Simulation summary

Q: What does r²SCAN with a full core hole give for an O atom (neighbours Zn at 1.93 Å (which has 4 O), Zn at 1.94 Å (4 O), Zn at 1.96 Å (4 O), Zn at 2.05 Å (5 O); 2.56 Å from the defect) at an O vacancy (charge 0; the missing O was bonded to 1 Ga and 3 Zn; nearest metals Ga at 1.4 Å, Zn at 1.6 Å, Zn at 2.2 Å, Zn at 2.3 Å and Zn at 3.2 Å) in amorphous Ga-Zn-O with Ga:Zn = 1:2 (1 eV line broadening, absolute energy scale set by the measured peak of ZnO) (remark: such values missed their lab check; a learned potential made the glass)?
A: The leading-edge position of the O K-edge XAS at σ_abs = 0.25 Mb is 532.14 eV, the center of gravity of the O K-edge absorption from 528 to 548 eV is 538.84 eV, the oxygen K-edge absorption peak energy (1st of 2 peaks) is 535.5 eV and the energy position of oxygen K-edge XANES peak 2 of 2 is 544.6 eV.

Task: estimate the r²SCAN with a full core hole result for an O atom (neighbours Zn at 1.99 Å (which has 4 O), In at 2.10 Å (5 O), In at 2.15 Å (5 O)) in amorphous In-Zn-O with In:Zn = 2:1 (sample 1, generated by quenching, no defect introduced, smeared by 1 eV, energy axis anchored to the peak position measured for ZnO) (remark: such values missed their lab check; a learned potential made the glass).
Answer: leading-edge position of the O K-edge XAS at σ_abs = 0.25 Mb 530.95 eV, center of gravity of the O K-edge absorption from 528 to 548 eV 538.25 eV, oxygen K-edge absorption peak energy (1st of 4 peaks) 532.6 eV, energy position of oxygen K-edge XANES peak 2 of 4 535.9 eV, energy of the 3rd of 4 peaks in the O K-edge XAS spectrum 539.5 eV and E_peak (O K-edge XAS, peak 4 of 4) 546.6 eV

Task: estimate the r²SCAN with half a core hole result for an O atom (neighbours Ga at 1.83 Å (which has 4 O), In at 2.10 Å (5 O), In at 2.26 Å (5 O)) in amorphous In-Ga-O with In:Ga = 1:2 (sample 4, generated by quenching, no defect introduced, smeared by 1 eV, energy axis anchored to the peak position measured for ZnO) (remark: such values missed their lab check; a learned potential made the glass).
Answer: leading-edge position of the O K-edge XAS at σ_abs = 0.25 Mb 532.23 eV, center of gravity of the O K-edge absorption from 528 to 548 eV 538.25 eV, oxygen K-edge absorption peak energy (1st of 3 peaks) 534.0 eV, energy position of oxygen K-edge XANES peak 2 of 3 536.0 eV and energy of the 3rd of 3 peaks in the O K-edge XAS spectrum 544.3 eV

Task: estimate the r²SCAN with a full core hole result for an O atom (neighbours Zn at 1.77 Å (which has 2 O), Zn at 1.91 Å (4 O), Zn at 1.92 Å (4 O); 3.07 Å from the defect) at an O vacancy (charge +2; the missing O was bonded to 1 Ga and 2 Zn; nearest metals Ga at 1.8 Å, Zn at 2.1 Å, Zn at 2.5 Å, Zn at 3.2 Å and Zn at 3.6 Å) in amorphous Ga-Zn-O with Ga:Zn = 1:5 (1 eV line broadening, absolute energy scale set by the measured peak of ZnO) (remark: such values missed their lab check; a learned potential made the glass).
Answer: leading-edge position of the O K-edge XAS at σ_abs = 0.25 Mb 531.23 eV, center of gravity of the O K-edge absorption from 528 to 548 eV 538.85 eV, oxygen K-edge absorption peak energy (1st of 4 peaks) 533.2 eV, energy position of oxygen K-edge XANES peak 2 of 4 537.0 eV, energy of the 3rd of 4 peaks in the O K-edge XAS spectrum 545.2 eV and E_peak (O K-edge XAS, peak 4 of 4) 547.4 eV

Q: What does r²SCAN with half a core hole give for an O atom (of a hydroxyl; neighbours Ga at 1.88 Å (which has 4 O), Ga at 1.94 Å (5 O); H at 0.976 Å; 0.98 Å from the defect) at interstitial H (charge +1; as a hydroxyl; nearest metals Ga at 2.4 Å, Ga at 2.5 Å, Ga at 3.0 Å, Ga at 3.1 Å and Ga at 3.2 Å) in amorphous form of Ga₂O₃ (1 eV line broadening, absolute energy scale set by the measured peak of ZnO) (remark: such values missed their lab check; a learned potential made the glass)?
A: The leading-edge position of the O K-edge XAS at σ_abs = 0.25 Mb is 534.74 eV, the center of gravity of the O K-edge absorption from 528 to 548 eV is 540.47 eV, the oxygen K-edge absorption peak energy (1st of 2 peaks) is 538.5 eV and the energy position of oxygen K-edge XANES peak 2 of 2 is 541.0 eV.

Q: What does LAK with a full core hole on r²SCAN geometries give for an O atom (neighbours In at 2.08 Å (which has 5 O), In at 2.11 Å (5 O), In at 2.27 Å (6 O), In at 2.27 Å (5 O)) in amorphous In-Zn-O with In:Zn = 5:1 (sample 2, generated by quenching, no defect introduced, smeared by 1 eV, energy axis anchored to the peak position measured for ZnO) (remark: such values missed their lab check; a learned potential made the glass)?
A: The leading-edge position of the O K-edge XAS at σ_abs = 0.25 Mb is 531.72 eV, the center of gravity of the O K-edge absorption from 528 to 548 eV is 538.36 eV, the oxygen K-edge absorption peak energy (1st of 3 peaks) is 533.7 eV, the energy position of oxygen K-edge XANES peak 2 of 3 is 535.7 eV and the energy of the 3rd of 3 peaks in the O K-edge XAS spectrum is 537.9 eV.

Q: What does LAK with a full core hole on r²SCAN geometries give for an O atom (of a hydroxyl; neighbours Ga at 1.91 Å (which has 5 O), In at 2.32 Å (6 O); H at 0.973 Å; 0.97 Å from the defect) at interstitial H (charge +1; as a hydroxyl; nearest metals Ga at 2.4 Å, In at 2.7 Å, Ga at 2.8 Å, Ga at 3.0 Å and In at 3.2 Å) in amorphous In-Ga-O with In:Ga = 2:1 (1 eV line broadening, absolute energy scale set by the measured peak of ZnO) (remark: such values missed their lab check; a learned potential made the glass)?
A: The leading-edge position of the O K-edge XAS at σ_abs = 0.25 Mb is 533.59 eV, the center of gravity of the O K-edge absorption from 528 to 548 eV is 539.20 eV, the oxygen K-edge absorption peak energy (1st of 2 peaks) is 536.4 eV and the energy position of oxygen K-edge XANES peak 2 of 2 is 539.6 eV.

Task: estimate the r²SCAN with half a core hole result for an O atom (neighbours Ga at 1.81 Å (which has 4 O), Ga at 1.83 Å (4 O), Zn at 2.08 Å (5 O); 2.68 Å from the defect) at an O vacancy (charge 0; the missing O was bonded to 3 Ga; nearest metals Ga at 1.6 Å, Ga at 1.7 Å, Ga at 2.3 Å, Ga at 3.2 Å and Ga at 3.3 Å) in amorphous Ga-Zn-O with Ga:Zn = 5:1 (1 eV line broadening, absolute energy scale set by the measured peak of ZnO) (remark: such values missed their lab check; a learned potential made the glass; includes a lasting rearrangement of the glass).
Answer: leading-edge position of the O K-edge XAS at σ_abs = 0.25 Mb 532.04 eV, center of gravity of the O K-edge absorption from 528 to 548 eV 539.50 eV, oxygen K-edge absorption peak energy (1st of 5 peaks) 535.7 eV, energy position of oxygen K-edge XANES peak 2 of 5 537.8 eV, energy of the 3rd of 5 peaks in the O K-edge XAS spectrum 539.7 eV and E_peak (O K-edge XAS, peak 4 of 5) 541.6 eV